Simulation summary

Zn4TiSnO8 (Pmc2_1, orthorhombic) / HSE06 / computed band gap: 3.37 eV
Bi2MgI2 (R-3m, rhombohedral) / HSE06 / computed band gap: 0.95 eV
RbPtBr3 (C2/m, monoclinic) / HSE06 / computed band gap: 2.81 eV
Li3AgBr4 (Pm-3m, cubic) / HSE06 / computed band gap: 2.58 eV
K2Y2As2O (I4/mmm, tetragonal) / r2SCAN / computed band gap: 0.15 eV
Cs2GeOSe2 (C2/m, monoclinic) / HSE06 / computed band gap: 3.38 eV
La4OsBr4 (C2/c, monoclinic) / r2SCAN / computed band gap: 0.59 eV
CuP4S3Br (P-1, triclinic) / HSE06 / computed band gap: 2.93 eV